SbSiSe3 (space group R-3)
functional: r2SCAN+rVV10
exfoliation energy: 16.4 meV/Å^2
per-atom exfoliation energy: 64 meV atom⁻¹
monolayer ionization potential: 5.58 eV

alpha-BaSn(PO$_4$)$_2$, interstitial O (O$_{i}$)
functional: r2SCAN with HSE06 band edges
E(+/0) - E$_{VBM}$: 2.16 eV
E$_{CBM}$ - E(+/0): 3.78 eV
E(0/-) - E$_{VBM}$: 3.15 eV
E$_{CBM}$ - E(0/-): 2.79 eV
E(-/2-) - E$_{VBM}$: 3.33 eV
E$_{CBM}$ - E(-/2-): 2.61 eV

orthorhombic bismuth metasilicate (space group Cmc2$_1$), Cl-on-O substitution (Cl$_{O}$), 8b (0.25, 0.49, 0.22)
functional: DD-RSH-CAM
remark: further charges may be stable
E(+/0) - E$_{VBM}$: 4.81 eV
E$_{CBM}$ - E(+/0): 0.11 eV

Na$_2$LiBe$_2$F$_7$(110) surface (space group P$\bar{4}$2$_1$m), Na-terminated, with 2 F beneath, from the bulk band edges
functional: HSE06 hybrid DFT
electron affinity (EA): 0.5 eV